Computed values

AgAl in P2$_{1}$/m / HSE06 hybrid DFT / computed E$_{gap}$: 0.00 eV
Co$_{3}$Mo$_{4}$Nb$_{2}$Ru$_{3}$ in Pmm2, (2,2) superlattice / DFT (PBEsol) (remark: doubtful) / largest local spin magnetic moment μ$_{spin}$: 0.445 μ_B
CrMnP$_{2}$ in Pmn2$_{1}$ / HSE12 / electronic DOS in a window of about ±0.4 eV centered on the Fermi energy: 0.104 states/eV per atom / spin polarization near the Fermi level: -76.58 % / largest local spin magnetic moment μ$_{spin}$: 3.017 μ_B
NbAg in Cmme / r2SCAN meta-GGA / mean atomic volume: 17.6 A^3/atom
Rh$_{3}$RuZr$_{4}$ in Amm2 / r²SCAN+D3(BJ) / enthalpy of formation: -0.83 eV/atom
C$_{2}$Mo$_{2}$NbTa in P3m1 / PET-OMat-S (machine-learned potential) / bulk modulus K: 241 GPa
Ba$_{2}$FeO$_{6}$Ru in Fm$\bar{3}$m / DFT (PBEsol) / enthalpy of formation: -1.99 eV/atom
CoMo$_{2}$Rh in I4/mmm / N12 / mean atomic volume: 13.5 A^3/atom